Calculated properties

CaPd5 (P6/mmm, No. 191) by MACE-MPA-0 (machine-learned potential) => shear modulus (VRH average) 44.76 GPa, Young's modulus (Voigt–Reuss–Hill average) 117.4 GPa, C11 154.2 GPa, C12 69.39 GPa, C13 73.26 GPa, C33 198.8 GPa
vacancy-ordered double perovskite Rb2TiCl6 (Fm-3m) by BLYP => shear modulus (VRH average) 5.59 GPa, Young's modulus (Voigt–Reuss–Hill average) 14.47 GPa, C11 17.52 GPa, C12 8.69 GPa, C44 6.56 GPa
GaAlNP (P-6m2, No. 187) by SevenNet-0 (machine-learned potential) => shear modulus (VRH average) 22.90 GPa, Young's modulus (Voigt–Reuss–Hill average) 64.39 GPa, C11 188.7 GPa, C12 178.7 GPa, C13 51.58 GPa, C33 148.3 GPa
Al4P3As (Cm, No. 8) by SevenNet-0 (machine-learned potential) => shear modulus (VRH average) 34.28 GPa, Young's modulus (Voigt–Reuss–Hill average) 90.78 GPa